DFT results

Zr<sub>6</sub>N<sub>2</sub>O (001) surface (Pnnm, no. 58), 19.5 Å thick / DFT-r2SCAN / DOS near E<sub>F</sub> (about ±0.2 eV) 0.611 states/eV per atom
Sc<sub>2</sub>Co<sub>2</sub>Si (100) surface (Immm, no. 71), 3.8 Å thick / HISS / computed band-gap energy 0.00 eV
CuAuSn (I4/mmm, no. 139), Pd<sub>Cu</sub> center, 1 in every 10 substituted / DFT (LDA) (remark: doubtful: it includes the strain energy of another functional's geometry) / energy of substitution -0.58 eV
LaZnSn (P6<sub>3</sub>/mmc, no. 194) / DFT-HSE06 / DOS near E<sub>F</sub> (about ±0.4 eV) 0.181 states/eV per atom
In<sub>2</sub>GaP<sub>2</sub>As (Pm, no. 6), V<sub>In</sub><sup>×</sup> center (site 1 of 4), pure-element reservoirs, 24-atom supercell / DFT-PBEsol (remark: doubtful) / E<sub>f</sub> 3.80 eV
VNiGe (001) surface (P2<sub>1</sub>/m, no. 11), 6.7 Å thick / BLYP (remark: doubtful: it includes the strain energy of another functional's geometry) / specific surface energy 0.56 J m-2
La2AuGe (P4/mmm), neutral Ge vacancy, 32-atom cell, from the pure elements / DFT-HSE06 (remark: doubtful: it includes the strain energy of another functional's geometry) / E<sub>f</sub> 0.96 eV
YPo (10-10) surface (Fm-3m, no. 225), 7.6 Å thick / DFT-PBEsol / E<sub>vac</sub> − E<sub>F</sub> 3.70 eV
In<sub>3</sub>Sn (Pm-3m, no. 221), Sn<sub>In</sub><sup>×</sup> center, 32 atoms per supercell / DFT-r2SCAN (remark: doubtful) / DOS near E<sub>F</sub> (about ±0.4 eV) 0.498 states/eV per atom
Sr2ZrSnO6 (P21/c), (010) surface, 8.7 Å film / SevenNet-l3i5+D3(BJ) (machine-learned potential) / specific surface energy 1.45 J m-2
MgVN<sub>2</sub> (10-10) surface (R-3m, no. 166), 4.2 Å thick / r2SCAN+D3(BJ)-ATM / E<sub>vac</sub> − E<sub>F</sub> 4.23 eV
Ta<sub>4</sub>Pd (010) surface (Fmmm, no. 69), 4.5 Å thick / DFT-r2SCAN / specific surface energy 2.41 J m-2
Mo<sub>2</sub>CoNi (I4/mmm, no. 139), V<sub>Mo</sub><sup>×</sup> center, pure-element reservoirs, 32-atom supercell / MACE-MPA-0 (machine-learned potential) / E<sub>f</sub> 1.71 eV
CaMgPd2Si2 (P-3m1) / optB86b-vdW / DOS near E<sub>F</sub> (about ±0.4 eV) 0.413 states/eV per atom
Ag<sub>4</sub>Cu, (001) thin film, ~11 Å slab cut parallel to {103} of the tetragonal parent structure, with Pd occupying the outermost Ag sites / DFT (LDA) / E<sub>vac</sub> − E<sub>F</sub> 5.16 eV
CaTiSb<sub>2</sub> (11-20) surface (R3m, no. 160), 8.1 Å thick / DFT-PBEsol (remark: doubtful) / E<sub>vac</sub> − E<sub>F</sub> 3.88 eV